Cu(111) on MoO3(100) (molybdite structure) was studied in r²SCAN+rVV10 with HSE06 band edges, where its ΦBn equals 0.41 eV. 2L-NbS2 was studied in r²SCAN+rVV10, where its normal interface stiffness (Knn) equals 76.7 GPa/nm, its shear stiffness Ks equals 24.5 GPa/nm and its vdW gap between facing atomic planes equals 2.921 Å. Within r²SCAN+rVV10, Cmcm ZrSi2(021) on P63/mmc CrSb(10-10) is found to have a work per unit area to separate the interface into two free surfaces of 1.75 J/m^2, a shortest distance across the interface of 2.32 Å and a work function of ZrSi2 minus that of CrSb of -0.14 eV. Within r²SCAN+rVV10 with HSE06 band edges, P-4m2 AlInAs2(112) [zincblende (110)] on I-42d ZnGeAs2(110), fit 2 (remark: not checked against measurements) is found to have an Ev(AlInAs2) - Ev(ZnGeAs2) of -0.23 eV and an Ec(AlInAs2) - Ec(ZnGeAs2) of 0.15 eV. Within r²SCAN+rVV10 with dielectric-dependent hybrid r²SCAN band edges, the tetragonal copper aluminum disulfide (110)/cubic silicon(110) interface, fit 2 (remark: not checked against measurements) is found to have an Ev(CuAlS2) - Ev(Si) of -1.34 eV and an Ec(CuAlS2) - Ec(Si) of 0.98 eV. Within r²SCAN, Pt3Ga on Ge(001) is found to have a γ_int of -0.07 J/m^2. the interface between crystalline TaZrN2 and a-Al2O3, with 7 interfacial O atoms per nm² was studied in r²SCAN (remark: a learned potential made the glass), where its work function of the separated electrode equals 4.784 eV. orthorhombic antimony selenide (100) covered by tetragonal tin dioxide (100) was studied in r²SCAN+rVV10, where its work per unit area to separate the interface into two free surfaces equals 0.38 J/m^2, its shortest distance across the interface equals 2.23 Å and its potential step due to the interface dipole equals 1.00 eV. Within r²SCAN+rVV10, tetragonal InGaP2(100) [zincblende (110)] covered by tetragonal Si3Ge(112) [diamond structure (110)], fit 2 is found to have a reversible work per unit area to separate the interface into two free surfaces of 2.45 J/m^2, a minimum film–substrate interatomic distance of 2.28 Å and an interface dipole barrier of 0.04 eV. hexagonal titanium(10-11) covered by monoclinic ScAl3N4(010), which rearranged was studied in r²SCAN+rVV10 (remark: an idealized interface; this method failed its lab check), where its inverse interface capacitance (electronic and ionic response) equals -1.3 m²/F and its excess equivalent oxide thickness Δteq with ions relaxed in the field equals -0.5 Å. Within r²SCAN+rVV10, V-terminated vanadium aluminum carbide (0001) covered by tungsten(110) is found to have a reversible work per unit area to separate the interface into two free surfaces of 5.87 J/m^2, an adhesion work (no more than twice the surface energy of the metal) of 5.87 J/m^2, a θc of 60 degrees and a film–substrate separation of 2.26 Å. titanium dioxide (112) [I41/amd] covered by rhombohedral La4Ti3O12(10-14) was studied in r²SCAN+rVV10, where its work per unit area to separate the interface into two free surfaces equals 1.51 J/m^2, its shortest distance across the interface equals 1.87 Å and its potential step due to the interface dipole equals -1.80 eV. cubic Laves phase HfMo2(110)/monoclinic zinc pyrovanadate (021) was studied in r²SCAN+rVV10 with HSE06 band edges (remark: this method failed a lab check: a barrier's change between two metals on one substrate), where its ΦBn equals 0.35 eV and its ΦBp equals 3.10 eV. orthorhombic disilicon dinitride oxide (110) covered by cubic cesium hexafluorogermanate (111) was studied in r²SCAN+rVV10, where its work per unit area to separate the interface into two free surfaces equals 1.03 J/m^2, its shortest distance across the interface equals 1.60 Å and its potential step due to the interface dipole equals -2.56 eV. Within r²SCAN, titanium carbide deposited on beryllium telluride (001) is found to have a γ_int of 0.67 J/m^2. hexagonal cadmium sulfide (11-20) covered by cubic Mo3Ga(100) was studied in r²SCAN+rVV10 (remark: this method failed a lab check: work of separation), where its work per unit area to separate the interface into two free surfaces equals 2.14 J/m^2.